Relaxed structures from a DFT study of interstitial Pd at the Lomer edge dislocation in Si (Fd-3m)

They can include metastable forms and reference structures, such as a clean host or a free molecule. Learned potentials proposed many of the starting structures, and made any amorphous part.

The defect in the dipole's cell (PdSi560, charge +2), relaxed in r2SCAN:
561
Lattice="19.118 -19.3038 -1.9265 19.1181 19.3038 1.9234 0 0 15.3992" pbc="T T T"
Si 19.209 -17.248 0
Si 21.221 -15.863 -0.001
Si 17.401 -15.837 0.001
Si 15.895 -11.683 0
Si 19.631 -11.736 -0.002
Si 23.47 -11.728 -0.003
Si 12.127 -11.56 0.004
Si 25.448 -10.364 -0.005
Si 10.197 -10.292 0.003
Si 14.053 -10.294 0.001
Si 17.783 -10.318 -0.002
Si 21.552 -10.34 -0.003
Si 8.27 -6.471 0.003
Si 12.11 -6.471 0.001
Si 15.819 -6.306 -0.002
Si 19.526 -6.189 -0.004
Si 23.395 -6.162 -0.005
Si 31.282 -6.051 -0.016
Si 27.345 -6.05 -0.016
Si 10.191 -5.233 0.002
Si 6.488 -5.019 0.004
Si 13.895 -5.017 -0.001
Si 17.576 -4.808 -0.004
Si 21.393 -4.8 -0.005
Si 25.29 -4.738 -0.01
Si 33.337 -4.741 -0.008
Si 29.314 -4.613 -0.029
Si 8.999 -1.24 0.002
Si 11.379 -1.24 0.001
Si 5.418 -0.761 0.002
Si 14.96 -0.759 -0.003
Si 1.557 -0.707 0.001
Si 18.826 -0.706 -0.005
Si 22.692 -0.668 -0.007
Si 35.935 -0.67 -0.003
Si 26.581 -0.533 -0.02
Si 32.05 -0.535 -0.017
Pd 29.318 -0.959 1.108
Si 18.856 -18.591 1.925
Si 17.588 -14.483 1.926
Si 21.4 -14.493 1.924
Si 19.536 -13.103 1.924
Si 23.397 -13.13 1.922
Si 15.829 -12.994 1.927
Si 10.191 -9.013 1.928
Si 14.048 -9.01 1.926
Si 17.781 -8.981 1.923
Si 21.551 -8.95 1.921
Si 25.449 -8.929 1.921
Si 29.312 -8.923 1.919
Si 8.261 -7.745 1.928
Si 12.126 -7.744 1.927
Si 15.894 -7.619 1.924
Si 19.626 -7.557 1.921
Si 23.469 -7.563 1.92
Si 27.376 -7.48 1.919
Si 10.189 -3.99 1.927
Si 6.583 -3.719 1.928
Si 13.795 -3.718 1.924
Si 17.375 -3.453 1.921
Si 21.205 -3.43 1.92
Si 25.161 -3.335 1.91
Si 33.47 -3.338 1.912
Si 29.318 -3.183 1.889
Si 8.502 -2.473 1.927
Si 11.877 -2.471 1.926
Si 4.988 -2.092 1.927
Si 15.393 -2.089 1.922
Si 19.192 -2.045 1.921
Si 23.053 -2.016 1.918
Si 35.576 -2.018 1.921
Si 27.021 -1.84 1.912
Si 31.613 -1.841 1.917
Si 7.941 1.902 1.925
Si 12.44 1.901 1.923
Si 3.945 2.026 1.926
Si 16.439 2.024 1.923
Si 20.297 2.053 1.921
Si 24.09 2.102 1.925
Si 34.541 2.105 1.927
Si 27.624 2.473 1.946
Si 31.011 2.475 1.948
Si 10.19 3.119 1.923
Si 6.046 3.35 1.924
Si 14.337 3.348 1.923
Si 18.286 3.438 1.924
Si 22.113 3.464 1.926
Si 25.704 3.719 1.93
Si 32.932 3.72 1.929
Si 29.318 3.985 1.93
Si 8.257 7.489 1.922
Si 12.129 7.488 1.922
Si 16.035 7.573 1.923
Si 19.875 7.564 1.924
Si 23.612 7.618 1.926
Si 27.379 7.743 1.927
Si 10.193 8.931 1.921
Si 14.056 8.938 1.922
Si 17.953 8.96 1.924
Si 21.724 8.983 1.927
Si 25.457 9.01 1.927
Si 23.68 12.996 1.927
Si 16.113 13.139 1.923
Si 19.978 13.111 1.926
Si 18.114 14.5 1.926
Si 21.928 14.492 1.927
Si 21.218 -15.864 3.848
Si 19.631 -11.736 3.849
Si 23.47 -11.728 3.847
Si 25.448 -10.363 3.846
Si 17.784 -10.317 3.849
Si 21.552 -10.34 3.847
Si 15.819 -6.307 3.849
Si 19.525 -6.19 3.846
Si 23.397 -6.158 3.843
Si 27.352 -6.027 3.842
Si 31.275 -6.028 3.842
Si 13.895 -5.018 3.849
Si 17.576 -4.808 3.847
Si 21.393 -4.801 3.845
Si 25.291 -4.731 3.838
Si 33.336 -4.733 3.841
Si 14.963 -0.759 3.847
Si 18.834 -0.705 3.846
Si 22.711 -0.666 3.844
Si 35.916 -0.667 3.847
Si 12.834 0.552 3.848
Si 16.777 0.673 3.848
Si 20.654 0.712 3.846
Si 10.192 4.579 3.848
Si 6.171 4.747 3.849
Si 14.213 4.745 3.848
Si 18.105 4.808 3.848
Si 8.231 6.043 3.848
Si 12.153 6.042 3.847
Si 16.106 6.171 3.848
Si 14.058 10.373 3.848
Si 17.955 10.35 3.849
Si 16.037 11.738 3.849
Si 12.131 11.823 3.846
Si 19.206 -17.249 3.85
Si 17.397 -15.838 3.852
Si 15.896 -11.682 3.852
Si 12.126 -11.561 3.854
Si 10.196 -10.293 3.853
Si 14.052 -10.294 3.852
Si 8.27 -6.471 3.853
Si 12.11 -6.471 3.852
Si 10.191 -5.234 3.852
Si 6.488 -5.019 3.854
Si 29.313 -4.558 3.858
Si 8.999 -1.239 3.851
Si 11.379 -1.239 3.85
Si 5.415 -0.76 3.852
Si 1.549 -0.707 3.852
Si 26.634 -0.53 3.853
Si 31.999 -0.53 3.857
Si 7.546 0.553 3.85
Si 3.607 0.673 3.851
Si 24.515 0.776 3.855
Si 34.118 0.778 3.857
Si 28.126 1.231 3.859
Si 30.508 1.231 3.86
Si 21.919 4.817 3.85
Si 25.607 5.018 3.855
Si 33.021 5.02 3.855
Si 29.314 5.232 3.854
Si 19.971 6.198 3.85
Si 23.683 6.307 3.853
Si 27.395 6.469 3.852
Si 31.237 6.469 3.852
Si 21.723 10.32 3.851
Si 25.454 10.293 3.851
Si 19.879 11.743 3.851
Si 23.611 11.683 3.852
Si 22.123 15.847 3.852
Si 18.3 15.87 3.851
Si 20.313 17.256 3.85
Si 18.852 -18.592 5.774
Si 17.587 -14.484 5.776
Si 21.399 -14.493 5.773
Si 19.535 -13.103 5.774
Si 23.397 -13.13 5.772
Si 15.827 -12.996 5.777
Si 10.191 -9.014 5.779
Si 14.047 -9.011 5.777
Si 17.781 -8.982 5.774
Si 21.552 -8.948 5.77
Si 25.449 -8.927 5.769
Si 29.312 -8.92 5.769
Si 8.261 -7.745 5.779
Si 12.126 -7.745 5.777
Si 15.893 -7.62 5.774
Si 19.626 -7.558 5.772
Si 23.469 -7.561 5.768
Si 27.376 -7.476 5.767
Si 10.189 -3.989 5.776
Si 6.582 -3.718 5.778
Si 13.795 -3.718 5.774
Si 17.376 -3.453 5.771
Si 21.208 -3.431 5.769
Si 25.16 -3.339 5.767
Si 33.468 -3.341 5.77
Si 29.316 -3.09 5.772
Si 8.502 -2.472 5.777
Si 11.876 -2.471 5.775
Si 4.987 -2.092 5.777
Si 15.394 -2.089 5.772
Si 19.194 -2.046 5.771
Si 23.055 -2.017 5.769
Si 35.572 -2.018 5.772
Si 27.052 -1.887 5.769
Si 31.579 -1.888 5.771
Si 7.94 1.902 5.775
Si 12.441 1.901 5.773
Si 3.943 2.025 5.776
Si 16.441 2.024 5.772
Si 20.301 2.053 5.771
Si 24.096 2.102 5.777
Si 34.535 2.104 5.78
Si 27.629 2.472 5.781
Si 31.004 2.472 5.782
Si 10.19 3.119 5.773
Si 6.045 3.35 5.774
Si 14.338 3.347 5.773
Si 18.288 3.437 5.773
Si 22.116 3.463 5.777
Si 25.709 3.717 5.78
Si 32.925 3.717 5.778
Si 29.317 3.989 5.78
Si 8.257 7.49 5.772
Si 12.129 7.489 5.772
Si 16.035 7.573 5.773
Si 19.875 7.565 5.775
Si 23.611 7.62 5.777
Si 27.379 7.743 5.777
Si 10.193 8.933 5.771
Si 14.056 8.939 5.772
Si 17.953 8.96 5.774
Si 21.723 8.984 5.777
Si 25.458 9.009 5.777
Si 23.68 12.995 5.777
Si 16.111 13.142 5.772
Si 19.978 13.11 5.776
Si 18.114 14.5 5.775
Si 21.928 14.491 5.777
Si 19.205 -17.25 7.699
Si 21.217 -15.864 7.697
Si 17.393 -15.842 7.699
Si 15.892 -11.686 7.704
Si 19.632 -11.734 7.697
Si 23.47 -11.727 7.696
Si 12.126 -11.563 7.706
Si 25.449 -10.362 7.694
Si 10.196 -10.294 7.705
Si 14.051 -10.296 7.703
Si 17.781 -10.32 7.699
Si 21.553 -10.339 7.695
Si 8.27 -6.471 7.702
Si 12.109 -6.471 7.701
Si 15.819 -6.306 7.698
Si 19.526 -6.189 7.696
Si 23.395 -6.162 7.694
Si 27.352 -6.028 7.692
Si 31.276 -6.03 7.692
Si 10.191 -5.234 7.702
Si 6.488 -5.019 7.703
Si 13.895 -5.017 7.699
Si 17.576 -4.808 7.696
Si 21.393 -4.801 7.694
Si 25.288 -4.736 7.691
Si 33.339 -4.738 7.694
Si 29.314 -4.564 7.692
Si 8.999 -1.239 7.701
Si 11.379 -1.239 7.7
Si 5.414 -0.761 7.702
Si 14.965 -0.759 7.697
Si 1.546 -0.707 7.701
Si 18.837 -0.706 7.695
Si 22.717 -0.666 7.694
Si 35.911 -0.667 7.697
Si 26.661 -0.544 7.696
Si 31.971 -0.545 7.699
Si 7.545 0.552 7.7
Si 12.835 0.552 7.698
Si 3.605 0.673 7.701
Si 16.779 0.672 7.697
Si 20.658 0.711 7.696
Si 24.53 0.766 7.697
Si 34.103 0.767 7.699
Si 28.126 1.239 7.705
Si 30.508 1.239 7.706
Si 10.192 4.58 7.698
Si 6.171 4.747 7.699
Si 14.213 4.745 7.698
Si 18.105 4.808 7.698
Si 21.921 4.816 7.7
Si 25.609 5.017 7.704
Si 33.019 5.018 7.703
Si 29.315 5.232 7.705
Si 8.231 6.043 7.697
Si 12.153 6.042 7.697
Si 16.106 6.171 7.698
Si 19.972 6.197 7.7
Si 23.684 6.306 7.703
Si 27.396 6.469 7.703
Si 31.237 6.469 7.703
Si 21.724 10.319 7.703
Si 25.454 10.292 7.702
Si 14.057 10.375 7.696
Si 17.954 10.352 7.698
Si 16.037 11.739 7.696
Si 19.879 11.742 7.701
Si 23.612 11.682 7.703
Si 12.131 11.827 7.694
Si 22.122 15.848 7.701
Si 18.296 15.87 7.7
Si 20.31 17.255 7.7
Si 18.854 -18.591 9.624
Si 17.588 -14.482 9.62
Si 21.399 -14.493 9.622
Si 19.536 -13.102 9.621
Si 23.396 -13.131 9.62
Si 15.821 -13.002 9.63
Si 10.191 -9.013 9.627
Si 14.047 -9.01 9.626
Si 17.781 -8.981 9.622
Si 21.551 -8.95 9.62
Si 25.45 -8.927 9.619
Si 29.312 -8.92 9.619
Si 8.261 -7.745 9.628
Si 12.126 -7.744 9.626
Si 15.893 -7.619 9.623
Si 19.626 -7.558 9.62
Si 23.468 -7.564 9.619
Si 27.376 -7.475 9.618
Si 10.189 -3.989 9.626
Si 6.582 -3.718 9.627
Si 13.795 -3.717 9.623
Si 17.376 -3.453 9.62
Si 21.208 -3.431 9.619
Si 25.161 -3.341 9.617
Si 33.468 -3.343 9.62
Si 29.316 -3.108 9.62
Si 8.502 -2.472 9.626
Si 11.876 -2.471 9.625
Si 4.987 -2.092 9.627
Si 15.394 -2.089 9.622
Si 19.195 -2.047 9.621
Si 23.056 -2.018 9.619
Si 35.572 -2.02 9.622
Si 27.057 -1.895 9.619
Si 31.573 -1.896 9.621
Si 7.94 1.901 9.624
Si 12.441 1.901 9.623
Si 3.942 2.025 9.625
Si 16.441 2.024 9.621
Si 20.302 2.052 9.62
Si 24.102 2.095 9.621
Si 34.528 2.097 9.624
Si 27.628 2.47 9.63
Si 31.005 2.471 9.632
Si 10.19 3.118 9.622
Si 6.045 3.349 9.623
Si 14.338 3.347 9.622
Si 18.289 3.437 9.622
Si 22.12 3.459 9.624
Si 25.709 3.716 9.63
Si 32.925 3.717 9.628
Si 29.317 3.986 9.629
Si 8.257 7.491 9.621
Si 12.129 7.49 9.621
Si 16.034 7.574 9.622
Si 19.874 7.566 9.622
Si 23.614 7.616 9.629
Si 27.38 7.74 9.629
Si 10.193 8.934 9.62
Si 14.055 8.94 9.621
Si 17.952 8.961 9.622
Si 21.726 8.981 9.628
Si 25.459 9.008 9.628
Si 23.68 12.996 9.627
Si 16.113 13.139 9.622
Si 19.978 13.111 9.625
Si 18.113 14.5 9.624
Si 21.927 14.492 9.626
Si 19.208 -17.248 11.548
Si 21.22 -15.863 11.547
Si 17.402 -15.833 11.544
Si 19.631 -11.736 11.547
Si 23.469 -11.729 11.544
Si 25.447 -10.366 11.542
Si 17.783 -10.318 11.547
Si 21.552 -10.341 11.545
Si 15.819 -6.306 11.547
Si 19.525 -6.189 11.545
Si 23.394 -6.163 11.543
Si 27.352 -6.029 11.544
Si 31.276 -6.031 11.545
Si 13.895 -5.017 11.548
Si 17.576 -4.808 11.546
Si 21.393 -4.802 11.544
Si 25.286 -4.738 11.541
Si 33.341 -4.74 11.544
Si 29.314 -4.562 11.55
Si 11.379 -1.239 11.55
Si 14.964 -0.759 11.546
Si 18.836 -0.706 11.544
Si 22.713 -0.667 11.543
Si 35.914 -0.668 11.546
Si 31.976 -0.551 11.547
Si 26.656 -0.55 11.544
Si 7.545 0.553 11.55
Si 12.834 0.552 11.548
Si 16.778 0.672 11.547
Si 20.656 0.712 11.546
Si 24.527 0.765 11.546
Si 34.106 0.766 11.547
Si 10.192 4.579 11.546
Si 6.171 4.747 11.547
Si 14.213 4.745 11.547
Si 18.106 4.808 11.546
Si 21.918 4.819 11.543
Si 8.231 6.043 11.546
Si 12.153 6.041 11.546
Si 16.107 6.17 11.546
Si 19.971 6.199 11.547
Si 17.955 10.35 11.548
Si 14.057 10.375 11.546
Si 16.038 11.737 11.547
Si 19.879 11.743 11.55
Si 12.13 11.828 11.545
Si 18.296 15.869 11.549
Si 20.31 17.255 11.55
Si 15.895 -11.683 11.55
Si 12.126 -11.562 11.553
Si 10.196 -10.292 11.553
Si 14.051 -10.295 11.551
Si 8.27 -6.471 11.552
Si 12.109 -6.471 11.551
Si 10.191 -5.233 11.551
Si 6.488 -5.019 11.553
Si 8.999 -1.239 11.551
Si 5.414 -0.76 11.551
Si 1.548 -0.707 11.551
Si 3.606 0.673 11.55
Si 28.127 1.229 11.55
Si 30.507 1.229 11.551
Si 25.616 5.006 11.561
Si 33.012 5.008 11.561
Si 29.314 5.223 11.557
Si 23.69 6.3 11.556
Si 27.397 6.465 11.555
Si 31.234 6.464 11.555
Si 21.723 10.32 11.551
Si 25.454 10.293 11.551
Si 23.611 11.683 11.552
Si 22.122 15.848 11.551
Si 18.866 -18.591 13.474
Si 17.588 -14.484 13.473
Si 21.4 -14.493 13.472
Si 19.535 -13.103 13.472
Si 23.397 -13.13 13.471
Si 15.827 -12.997 13.474
Si 10.191 -9.013 13.477
Si 14.047 -9.01 13.475
Si 17.781 -8.981 13.472
Si 21.55 -8.95 13.47
Si 25.445 -8.934 13.465
Si 29.312 -8.926 13.466
Si 8.261 -7.744 13.478
Si 12.126 -7.744 13.476
Si 15.894 -7.619 13.473
Si 19.626 -7.557 13.47
Si 23.468 -7.564 13.469
Si 27.371 -7.489 13.461
Si 10.189 -3.989 13.476
Si 6.583 -3.719 13.477
Si 13.794 -3.718 13.473
Si 17.374 -3.453 13.47
Si 21.204 -3.432 13.468
Si 25.153 -3.342 13.465
Si 33.475 -3.344 13.468
Si 29.316 -3.1 13.485
Si 8.502 -2.472 13.476
Si 11.876 -2.471 13.475
Si 4.988 -2.092 13.477
Si 15.392 -2.089 13.472
Si 19.192 -2.046 13.47
Si 23.05 -2.017 13.469
Si 35.578 -2.019 13.472
Si 27.043 -1.89 13.473
Si 31.587 -1.891 13.475
Si 7.94 1.902 13.474
Si 12.44 1.901 13.472
Si 3.944 2.026 13.475
Si 16.439 2.024 13.471
Si 20.298 2.054 13.469
Si 24.085 2.106 13.461
Si 34.544 2.106 13.464
Si 27.647 2.447 13.488
Si 30.986 2.449 13.488
Si 10.19 3.119 13.472
Si 6.046 3.35 13.473
Si 14.337 3.348 13.472
Si 18.286 3.438 13.472
Si 22.111 3.469 13.468
Si 25.721 3.698 13.488
Si 32.913 3.699 13.487
Si 29.316 3.982 13.487
Si 8.257 7.489 13.47
Si 12.13 7.487 13.47
Si 16.036 7.571 13.47
Si 19.875 7.564 13.473
Si 23.611 7.619 13.476
Si 27.38 7.742 13.477
Si 10.193 8.931 13.468
Si 14.058 8.936 13.468
Si 17.953 8.959 13.473
Si 21.724 8.983 13.476
Si 25.458 9.009 13.477
Si 23.681 12.996 13.476
Si 16.114 13.137 13.472
Si 19.979 13.11 13.475
Si 18.114 14.499 13.474
Si 21.928 14.492 13.476
Si 7.547 0.553 15.4
Si 12.832 0.553 15.398
Si 3.612 0.673 15.4
Si 16.773 0.673 15.397
Si 20.643 0.712 15.395
Si 24.48 0.787 15.386
Si 34.153 0.786 15.389
Si 28.104 1.21 15.444
Si 30.534 1.213 15.444
Si 10.192 4.579 15.397
Si 6.171 4.747 15.398
Si 14.213 4.745 15.397
Si 18.105 4.808 15.397
Si 21.92 4.817 15.397
Si 25.611 5.014 15.402
Si 33.018 5.015 15.401
Si 29.315 5.231 15.407
Si 8.231 6.043 15.396
Si 12.153 6.042 15.396
Si 16.106 6.171 15.397
Si 19.972 6.198 15.399
Si 23.685 6.305 15.401
Si 27.395 6.469 15.403
Si 31.237 6.469 15.402
Si 17.956 10.35 15.398
Si 21.723 10.32 15.401
Si 25.454 10.293 15.401
Si 14.061 10.367 15.392
Si 16.038 11.736 15.397
Si 19.879 11.743 15.4
Si 23.611 11.683 15.402
Si 12.136 11.814 15.388
Si 22.124 15.847 15.4
Si 18.3 15.869 15.399
Si 20.313 17.255 15.4
